DFT results

Formula	Symmetry	Case	Theory	Remark	Principal ⁶⁹Ga hyperfine value (smallest in size) [MHz]	Principal ⁶⁹Ga hyperfine value (middle in size) [MHz]	Principal ⁶⁹Ga hyperfine value (largest in size) [MHz]
InGaZnO4 (indium gallium zinc oxide)	P2/m, monoclinic	zinc divacancy, Ga and Zn ordered in rows, charge -1, spin 1/2, about C1 symmetry, nucleus: Ga with 4 O at 1.83 to 1.88 Å, 3.96 Å from the atom with the most spin	HSE06	the isotropic part lacks core polarization	0.02	-0.03	1.49
monoclinic gallium sesquioxide	-	Cr atom occupying a Ga lattice site, charge +1, spin 1, on the Ga site with 6 O at a mean 2.00 Å, about Cs symmetry, nucleus: Ga with 4 O at 1.83 to 1.89 Å, 3.44 Å from the atom with the most spin, mean of 2 alike	HSE06	the isotropic part lacks core polarization	3.84	4.01	5.80
hexagonal gallium mononitride	-	pair made of the N self-interstitial and a B atom occupying a Ga lattice site, charge +1, spin 1, about Cs symmetry, nucleus: Ga with 4 N at 1.93 to 1.96 Å, 4.27 Å from the atom with the most spin, mean of 2 alike	HSE06	the isotropic part lacks core polarization	17.1	17.2	22.9